Computed values

Compound & System & Theory & Shift of the vacuum level by the adsorbate (relative to the adsorbate-free surface) [eV] \\
\hline
α-quartz SiO$_{2}$(0001) surface at a geminal hydroxyl coverage of 9.7 nm⁻² & intact adsorbed InCl3, θ = 0.70 nm⁻² & r2SCAN on r2SCAN+rVV10 geometries & 0.43 \\